DFT results

According to BEEF-vdW, IrNV3 [#221] has a lowest zone-centre optic mode frequency (negative when imaginary) of 129.5 1/cm.

According to SevenNet-0+D3(BJ) (machine-learned potential), Al3As7Ga4 [#5] (C2 order with 48% unlike pairs) has a relative energy vs. the C2 ordering with 62% heteroatomic pairs of 2.843 meV per atom.

According to PBEsol, AgO6Sr2W [#12] (+2.4% uniaxial strain along [001]) has a D(E) averaged from about 0.2 eV below to about 0.2 eV above E_F of 0.306 states/eV per atom, an E(ε) − E(0) of 2.686 meV per atom and a uniaxial stress (+ tensile, − compressive) of 2.748 GPa.

According to vdW-DF-C09, a two-dimensional crystal of zinc(II) bromide has an ionisation energy of 7.03 eV.

According to optB88-vdW, a two-dimensional crystal of dicesium oxide (remark: without LO-TO splitting) has a highest Γ-point phonon frequency of 340 1/cm.

According to BLYP, MgMn3SSeTe2 [#8] (on the lattice of MgCd3SeSTe2) has a magnetic moment of 1.88 μB per atom.

According to HSE06, VAu [P21/m] (remark: doubtful) has a D(E) averaged from about 0.2 eV below to about 0.2 eV above E_F of 0.508 states/eV per atom and a Fermi-surface average of v_F of 5.456 10⁵ m/s.

At the WC level, Bi2CN2O2 [#164] (remark: without LO-TO splitting) shows a highest Γ-point phonon frequency of 2035 1/cm.

According to rMS-RPBEl, Ti3ZrO [Pm-3m] has a D(E) averaged from about 0.2 eV below to about 0.2 eV above E_F of 0.739 states/eV per atom.

According to rigid-ion Morse (force field), O10Sr4Zr3 [#139] (+2% uniaxial strain along [110], other dimensions held) has an E(ε) − E(0) of 4.811 meV per atom and a uniaxial stress (+ tensile, − compressive) of 5.035 GPa.

According to PET-MAD-S 1.6 (machine-learned potential), Pd3Bi2Se2 [C2/m] (-0.75% uniaxial strain along [001]) has an atomic volume of 22.3 Å³ per atom.

At the r2SCAN level, Ge10PbSn5 [#156] (-1% biaxial strain in the (0001) plane) shows a D(E) averaged from about 0.4 eV below to about 0.4 eV above E_F of 0.106 states/eV per atom and a mean biaxial stress (tension positive) of -1.280 GPa.

According to r2SCAN+D3(BJ), Bi4Sb2Se9 [#8] has a hole conductivity effective mass (directional harmonic mean) of 0.276 m₀.

At the PBEsol level, AuCu2Sn4 [#166] (at 2.5 GPa) shows a D(E) averaged from about 0.2 eV below to about 0.2 eV above E_F of 0.385 states/eV per atom.

At the PET-OMat-S (machine-learned potential) level, CuPd2Sb [#71] (remark: doubtful) shows a Debye temperature derived from elastic moduli of 209.8 K.

At the rigid-ion Morse (force field) level, C3A [#139] (remark: without LO-TO splitting) shows a highest Γ-point phonon frequency of 786 1/cm.